Computed values

According to DFT-PBE, the orthorhombic NbTiO4 (010) surface [Cmmm] (film thickness 6.8 Å) has a surface energy of 0.5 J/m2.
According to DFT-r2SCAN, rhombohedral Si2CGe [R3m] has a density of states at the Fermi level of 0.196 states/eV per atom and a mean Fermi velocity of 7.281 10⁵ m/s.
According to DFT-PBE, a neutral Al monovacancy in B3 AlAs (54-atom simulation cell) (remark: doubtful: the moment doesn't fit the electron count, so bands are partly filled on this k-mesh) has a net spin moment of the cell of 1.248 μB and a largest spin moment on one atom of 0.114 μB.
At the DFT (LDA) level, a film, in (110) orientation, of HfC (approx. thickness 14 Å, Nb instead of the outermost Hf) shows a work function of 4.6 eV.
At the WC level, MgZnHfSnO6 [R3] shows a hole mass (harmonic mean over directions) of 2.690 m_e.
According to DFT-PBE, the (110) surface of Sc4AlN5 [I4/mmm] (6.7 Å film) has an ionization energy of 3.6 eV.
According to HSE06@PBE, the (100) surface of ZrO2 [Pca21] (10.5 Å film) has a calculated band gap of 5.5 eV. When bulk ZrO2 (phase not stated) is measured, the band gap is 5.8 eV.
According to DFT-r2SCAN, the monoclinic H4FeO2Cl2 (110) surface [C2/m] (film thickness 5.8 Å) has an ionization energy of 4.3 eV.
According to PET-OMAD-S (machine-learned potential), the (10-10) surface of Ta2Nb2BC [P-3m1] (8.1 Å film) has a surface energy of 3.1 J/m2.
According to DFT-HSE06, the c-Si (001) surface (6.8 Å film with H-terminated surfaces) has a calculated band gap of 2.4 eV. In the lab, bulk Si (diamond structure, Fd-3m) shows a band gap of 1.1 eV (0 K).
At the PBE+D3(BJ) level, an atomically thin sheet of rhombohedral InGaSeTe [R3m] (layer count 3) shows a mean distance to the nearest neighbour of 2.638 Å, a height between the outermost atoms of 21.82 Å and a mean spacing of the layers of 8.296 Å.
At the r²SCAN+rVV10 level, a sheet of BiSbSeTe2 [P2/m] (2 layers) shows an ionization energy of 5.1 eV.